Calculations on F2Mg in P4_2/mnm (rutile-type structure, in tension along [110], other stresses relaxed) with r2SCAN yield a Mg-F bond length (most elongated bond of this type) under a tensile strain of 0% of 1.975 Å, a Mg-F bond length (most elongated bond of this type) under a tensile strain of 1% of 1.994 Å, a Mg-F bond length (most elongated bond of this type) under a tensile strain of 2.5% of 2.025 Å, a Mg-F bond length (most elongated bond of this type) under a tensile strain of 5% of 2.080 Å and a Mg-F bond length (most elongated bond of this type) under a tensile strain of 7.5% of 2.141 Å.